First-principles data

At the r²SCAN+rVV10 shifted to the HSE06 gap level, C4H8AgNO2S (space group P212121) shows a refractive index n_a at 589 nm of 1.82, a RI at 589 nm (along b) of 1.80 and an index of refraction for c-polarized light (589 nm) of 1.77. According to r²SCAN shifted to the HSE06 gap, Be5Te3Se2 (space group I-4m2) has a refractive index perpendicular to the c axis at 589 nm of 2.65 and an index of refraction for c-polarized light (589 nm) of 2.66. At the r²SCAN shifted to the HSE06 gap level, K2RuO3(OH)2 (space group P212121) shows a refractive index n_a at 589 nm of 1.93, a RI at 589 nm (along b) of 1.91 and an index of refraction for c-polarized light (589 nm) of 1.79. According to r²SCAN shifted to the HSE06 gap, Rb4CuHg3F12 (space group I4/mmm) has a refractive index perpendicular to the c axis at 589 nm of 1.63 and an index of refraction for c-polarized light (589 nm) of 1.67. At the r²SCAN+rVV10 shifted to the HSE06 gap level, CaZrCl6 (space group C2/m) shows a RI at 589 nm (along b) of 1.85, an index of refraction at 589 nm for light polarized 30° from the c-axis of 1.89 and a refractive index at 589 nm for light polarized at 14° to a of 1.89. According to r²SCAN shifted to the HSE06 gap, AcSb5O12 (space group R-3m) has a refractive index perpendicular to the c axis at 589 nm of 2.00 and an index of refraction for c-polarized light (589 nm) of 1.99. At the r²SCAN+rVV10 shifted to the HSE06 gap level, Cs2TiTe3 (space group Cmcm) shows a refractive index n_a at 589 nm of 2.75, a RI at 589 nm (along b) of 3.05 and an index of refraction for c-polarized light (589 nm) of 2.64. At the r²SCAN shifted to the HSE06 gap+SOC level, YbP2N4 (space group Cc) shows a RI at 589 nm (along b) of 2.34, a refractive index (589 nm, nearly ⊥ ab plane) of 2.39 and a refractive index at 589 nm for light polarized at 7° to a of 2.47. At the r²SCAN+rVV10 shifted to the HSE06 gap level, ZnPSeS2 (space group C2/m) shows a refractive index at 589 nm normal to the ab plane of 2.41, a RI at 589 nm (along b) of 2.85 and a refractive index n_a at 589 nm of 2.88. According to r²SCAN shifted to the HSE06 gap, Sr2In2O5 (space group C2/m) has a RI at 589 nm (along b) of 1.97, an index of refraction at 589 nm for light polarized 5° from the c-axis of 1.99 and a refractive index at 589 nm nearly parallel to a* of 2.00. At the r²SCAN+rVV10 shifted to the HSE06 gap level, PbSnS2 (space group Pmc21) shows a refractive index n_a at 589 nm of 4.50, a RI at 589 nm (along b) of 4.26 and an index of refraction for c-polarized light (589 nm) of 4.15. According to r²SCAN+U shifted to the HSE06 gap, NiTcO5 (space group C2/c) has a refractive index at 589 nm for light polarized at 9° to a of 2.12, a RI at 589 nm (along b) of 2.18 and a refractive index (589 nm, nearly ⊥ ab plane) of 2.22.